According to HISS, TlHBr₂ in I4/mcm, no. 140 has a mean electron effective mass of 0.32 electron masses.